formula	symmetry	system	functional	workfunction [eV]
tetragonal Mg2 Nb1 Pd3 (110) surface	P4/mmm	slab thickness = 6.2 Å	SG4	4.0
rhombohedral N1 Sc3 Zn1 (10-10) surface	R-3c	slab thickness = 3.5 Å	r2SCAN+D3(BJ)	2.9
hexagonal Al1 Ca1 Mg1 (10-10) surface	P-62m	slab thickness = 13.5 Å	PBEsol	3.1
Ca2Mg2Cu	R-3m	(11-20) surface, 10.4 Å film	PBEsol	3.3
tetragonal Ir2 Sc3 Zn1 (110) surface	P4/mmm	slab thickness = 6.7 Å	r2SCAN+SOC	3.9
monoclinic Ir2 Mn1 Te6 (010) surface	C2/m	slab thickness = 5.9 Å	r2SCAN	4.9
tetragonal Fe2 V1 W1 (110) surface	P4/mmm	slab thickness = 7.8 Å	PBEsol	4.8
rhombohedral Al4 Cu1 (11-20) surface	R-3m	slab thickness = 11.2 Å	HISS	4.3
Ga3 Zr5	-	(101) film, ≈7 Å thick, Ga → Al substitution at the outermost Ga sites	HSE06	3.8
orthorhombic B1 Pd2 (010) surface	Pnnm	slab thickness = 12.7 Å	PBEsol	4.6
tetragonal Cr1 Mo1 Ta4 (110) surface	P4/mmm	slab thickness = 8.9 Å	HSE03	4.8
rhombohedral Al2 Co2 Cu3 (11-20) surface	R3m	slab thickness = 6.5 Å	r2SCAN	4.4